We ran r2SCAN+rVV10 on the reaction O-H* + B(OiPr)3 → O-B(OiPr)2* + iPrOH (first ligand exchange) on α-cristobalite SiO2(101) slab with 4.9 single Si–OH groups per square nanometer of surface (in-plane supercell area of 1.63 nm²) (remark: not checked against measurements) and found that its adsorption energy before reaction (negative if bound) is -1.08 eV, its reaction energy (from the separated reactants to the separated products) is -0.56 eV, its reaction energy (from the separated reactants to the adsorbed products, before desorption) is -1.23 eV and its desorption energy of the gaseous product is 0.67 eV.